Simulation summary

A neutral In vacancy defect (site 3 of 8) in a sheet of In4Se3S (relative to the pure elements, supercell of 32 atoms) was studied in PBEsol (remark: doubtful: the cells may differ in a second way, such as a distortion that only some of them made, so their differences needn't come from the stated change), where its formation energy equals 2.4 eV. A neutral O vacancy defect (2-fold site) in FeNaGe2O6 in #15 (relative to the pure elements, supercell of 40 atoms) was studied in r²SCAN+rVV10 (remark: not the ground state; doubtful: it includes the strain energy of another functional's geometry), where its formation energy equals 3.7 eV. Within SOGGA, a neutral Ta vacancy (site 1 of 2) in Ta3Mo in Immm (36-atom cell, Ta-rich) (remark: doubtful: it includes the strain energy of another functional's geometry) is found to have a formation energy of 4.8 eV. Within r²SCAN+SOC, neutral Si on the Pd site (5-fold site) in AlPd3Sr2Si4 in #115 (relative to the pure elements, supercell of 30 atoms) (remark: doubtful: it includes the strain energy of another functional's geometry) is found to have a formation energy of 1.0 eV. Within r2SCAN, a neutral Pd vacancy in SrZrPd2 in P4/mmm (32-atom cell, from the pure elements) is found to have a formation energy of 2.0 eV. Neutral S on the W site (site 2 of 2) in W2Nb2S7Te in #156 (relative to the pure elements, supercell of 36 atoms) was studied in HSE06+D3(BJ) (remark: doubtful: it includes the strain energy of another functional's geometry), where its formation energy equals 4.9 eV. Neutral S on the Se site in Pb4S3Se in #42 (relative to the pure elements, supercell of 32 atoms) was studied in LDA (remark: doubtful: it includes the strain energy of another functional's geometry), where its formation energy equals -0.2 eV. Within MACE-MPA-0 (machine-learned potential), a neutral Ir-on-Cu antisite in Ir2CuZn5 in I4/mmm (32-atom cell, from the pure elements) is found to have a formation energy of 0.4 eV.